RPBE-D3//r2SCAN+rVV10 predicts that CNMe adsorbed on α-cristobalite SiO2(101) with 4.9 single silanols per nm² (coverage 0.61 per nm², intact) (remark: the same calculation in r2SCAN+rVV10 missed its lab check) has an adsorption energy (negative if bound) of -0.60 eV.
r2SCAN+rVV10 predicts that an antiparallel bilayer of GaSe with its upper layer shifted 5/6 of the cell's long diagonal from AbbA AccA stacking (sites lettered from the bottom, anions in capitals, AbbA BaaB is at 1/3) (remark: not checked against measurements) has an energy relative to AbbA BaaB stacking of 42.37 meV per unit cell and an interlayer spacing d (between the facing atomic planes) of 3.690 Å.
r2SCAN molecular dynamics gives one impact of a neutral 15 eV He atom on clean W(100) surface (normal impact, aim point at in-plane distances of 1.18 and 1.79 Å from two outermost-layer W atoms, sample at 0 K, depths referenced to the topmost host atom, negative outward) (remark: one trajectory, not a mean) a total kinetic energy of the slab atoms after 13.7 fs of 0.18 eV, a total kinetic energy of the slab atoms after 17.1 fs of 0.34 eV, a total kinetic energy of the slab atoms after 27.6 fs of 0.99 eV, a total kinetic energy of the slab atoms after 36.9 fs of 0.99 eV, a total kinetic energy of the slab atoms after 42.3 fs of 0.90 eV and a total kinetic energy of the slab atoms after 49.9 fs of 0.71 eV.
r2SCAN+rVV10//rev-vdW-DF2 gives the reaction Ti(N(CH3)2)3(Cp)* + H* → Ti(N(CH3)2)3* + CpH* on Al-terminated Al3Ti(110) (remark: the same calculation in rev-vdW-DF2 missed its lab check; may include the slab's own magnetism; only an estimate, as no saddle converged) a transition-state energy relative to the separately adsorbed reactants of 1.65 eV.
HISS predicts that vacant O site near the boundary between non-crystalline HfO2 and non-crystalline InGaZnO4 (0.8 Å into the amorphous InGaZnO4 from interface 1, total charge +1, reaction: H in the O vacancy → the vacancy + H on a nearby anion) (remark: one path at one site in one model; may include a change elsewhere in the stack; not checked against measurements) has a forward activation energy of 1.10 eV, an activation energy for the reverse reaction, Ea,r of 1.17 eV and a reaction energy of -0.07 eV.
LAK on r2SCAN geometries gives an O atom (bonded to 1 Ga and 2 Zn; 2.77 Å from the defect) at an O vacancy holding one H (charge +1; as H on metal; the missing O was bonded to 1 Ga and 2 Zn; nearest metals Zn at 1.8 Å, Zn at 2.6 Å, Ga at 3.5 Å, Zn at 3.6 Å and Zn at 3.6 Å) in a-InGaZnO4 (remark: such values missed their lab check; a learned potential made the glass; includes a lasting rearrangement of the glass) a ¹⁷O quadrupole coupling C_Q (eQV_zz/h) of 3.57 MHz.
r2SCAN on r2SCAN+rVV10 geometries gives the 180° domain wall on (10-10) in wurtzite Al0.417In0.583N (the zigzag inversion boundary IDB*, one random arrangement of 216 sites) (remark: not checked against measurements; the path didn't fully converge) an average activation energy per unit wall area for moving a flat domain wall by one step of 510 mJ/m².
RPBE//rev-vdW-DF2 predicts that the reaction RuH(PF3)* → RuH* + PF3* on Ru/Si-terminated CsCl-type RuSi(110) has an Ea from the adsorbed reactant of 1.19 eV.